Simulation summary

amorphous In-Ga-Zn oxide (In:Ga:Zn = 2:1:3), O atom (bonded to 1 In, 1 Ga and 1 Zn at 1.89 to 2.12 Å), defect-free, quenched sample 7 by HSE06 on r2SCAN geometries (remark: such values missed their lab check; a learned potential made the glass) → ¹⁷O C_Q 6.15 MHz